Computed values

| compound | symmetry | system | functional | remark | result |
|---|---|---|---|---|---|
| single H substituting for one O in amorphous In–Zn oxide of composition In:Zn = 1:2 | - | mean over 5 sites with 2 In and 2 Zn nearby | HSE06 | a learned potential made the glass; not checked against measurements; in r2SCAN it would probably ionise first at some sites | min. single-hop energy barrier for hydroxyl formation from H bound to metal, charge state +1 1.37 eV; minimum one-step diffusion barrier for H hopping between metal neighbors in the +1 charge state 1.59 eV |
| reaction Rh(EtCp)(cod)(g) + 39/2 HCHO(g) → Rh(s) + 39/2 CO(g) + 15 CH4(g) | - | cod: 1,5-cyclooctadiene | CCSD(T) with measured sublimation enthalpies | - | reaction enthalpy at 298 K -13.59 eV |
| substitutional N at the O site in a-InGaZnO with In:Ga:Zn = 4:2:3 | - | O position, pre-defect bond distances (Å): 1.88 (Ga), 2.05 (Zn), 2.06 (Zn), 2.41 (In) | HSE06 | a learned potential made the glass; not checked against measurements, and a related check on crystals missed; a single hole may be bound too weakly; one site in one model | effective Hubbard correlation energy U of the defect -0.64 eV |
| reaction GaFCl(g) + e⁻ → GaCl⁺(g) + F(g) + 2e⁻ | - | - | ωB97M-V//ωB97X-D3(BJ) | not checked against measurements | minimum energy thermochemically required for the reaction at 0 K 12.93 eV |
| Ni2Zn3Si | Fd-3m, no. 227 | r2SCAN-optimized geometry | r2SCAN + Boltzmann transport with a constant mean free path | not checked against measurements | orbital MR (B ⊥ I, Bλ = 100 T nm, three-axis average) 3.6 %; orbital MR (B ⊥ I, Bλ = 1000 T nm, three-axis average) 50 %; three-axis-averaged longitudinal orbital magnetoresistance at Bλ = 100 T·nm 2.2 %; three-axis-averaged longitudinal orbital magnetoresistance at Bλ = 1000 T·nm 35 % |
| the gas-phase reaction BiCl2(NMe2) → BiCl2 + NMe2 | - | - | PBE0-D3(BJ) | - | initial-state Bi-N bond length for the ligand that is lost 2.101 Å; total Wiberg-Mayer bond order to the dissociating ligand 0.90; relaxed stretching force constant of the bond being broken 233 N/m; sum of Bader atomic charges over the leaving ligand in the reactant -0.41 e; unrelaxed electronic dissociation energy 210 kJ/mol |
| mixed H/I-terminated Si(100)-(2×1), made from the one-H-per-dimer-atom surface by replacing 1.7 H per nm² with I | - | removal of one surface atom as SiI2(g), 1.18 nm² supercell | HSE06//r2SCAN+rVV10 | not checked against measurements; an upper bound | lowest-energy removal cost among the sites examined, any ligands taken off the surface 5.90 eV |
| amorphous gallium-zinc oxide (2:1 Ga:Zn) | - | Ga atom (neighbours O at 1.77, 1.83 and 1.83 Å; H at 1.73 Å; nearest metal Zn at 2.73 Å; 1.73 Å from the defect) at an O vacancy holding two H (charge +1; as two H on metals; the missing O was bonded to 2 Ga and 1 Zn; nearest metals Zn at 1.8 Å, Ga at 1.9 Å, Ga at 2.2 Å, Ga at 3.0 Å and Ga at 3.3 Å) | HSE06 on r2SCAN geometries | a learned potential made the glass; the structure isn't a minimum in HSE06; this form is never the stable one in HSE06 | s-like net spin within the atom's PAW radius -0.001 electrons; p component of the local spin magnetization in the PAW sphere 0.028 electrons; d-orbital spin population in the atom's PAW sphere 0.022 electrons |
| sodium–lutetium neutral-atom pair in isolation | - | lowest-energy electronic state found | scalar-relativistic r2SCAN | - | E(next) − E(lowest) for the electron configurations found at R = 0.25 Å 0.95 eV; E(next) − E(lowest) for the electron configurations found at R = 0.6 Å 0.98 eV; E(next) − E(lowest) for the electron configurations found at R = 0.7 Å 0.80 eV; E(next) − E(lowest) for the electron configurations found at R = 0.8 Å 0.60 eV; E(next) − E(lowest) for the electron configurations found at R = 0.9 Å 0.68 eV; E(next) − E(lowest) for the electron configurations found at R = 1 Å 0.67 eV |
| initially bare Cu(111), after adsorbing 18.2 Cl per nm² | - | reaction HCl(g) → Cl(surface) + 1/2 H2(g), 0.66 nm² cell | RPBE//r2SCAN+rVV10 | r2SCAN+rVV10 missed its lab check; a rebuilt layer, which a real surface needn't reach; r2SCAN+rVV10's magnetism here may be an artefact | integral reaction energy at this coverage, averaged from zero coverage -0.01 eV |
| Ni substituting for Al at the asymmetric 52.2° grain boundary (3 -4 0)/(2 -11 10) (Σ75) in CsCl-type NiAl | - | lowest arrangement found, 6.5 antisite atoms per nm² | LAK + Landauer transport | the same calculation in r2SCAN missed its lab check on pure metals' clean boundaries; a lower structure may exist; may depend on the cell's size; may not be converged | specific resistance 0.943 fΩ m²; mean electron reflectivity seen from the (3 -4 0) grain 49.0 %; mean electron reflectivity seen from the (2 -11 10) grain 49.5 %; ballistic Landauer conductance per unit area 0.5224 ×10¹⁵ S/m² |
| GaMe3 adsorbed on amorphous SiO2 with 2.1 OSiMe3 and 2.1 OH per nm² | - | coverage 0.69 × 10¹⁴ cm⁻², molecular state | HSE06-D3//r2SCAN+rVV10 | not checked against measurements; distant slab atoms move, so it may depend on the cell's size; one small patch, and a learned potential made the glass; the surface is metastable, as it has a lower form | adsorbate binding energy E_b (more negative = stronger binding) -0.81 eV |